Simulation summary

We ran HSE06 on a (110) film of PdNi4 (about 8 Å thick ({210} on the underlying cubic axes), with Co for the outermost Ni) and found that its net magnetic moment is 1.04 μB/atom.
When the La₃Au₂Si₄ (001) surface (space group C2/m) (8.3 Å film) is calculated with PBEsol, the surface energy is 1.20 J/m2.
When HfSSe (space group P1) is calculated with r²SCAN+D3(BJ), the lattice constant a is 3.694 Å, the lattice constant b is 7.109 Å and the lattice constant c is 14.13 Å.
When CaCO3 (space group P-1) is calculated with MACE-MPA-0 (machine-learned potential), the formation energy is -2.44 eV/atom. Experiment gives CaCO3 (phase not stated) a formation enthalpy of -1207.1 kJ/mol (298 K, polymorph not named, listed separately from calcite).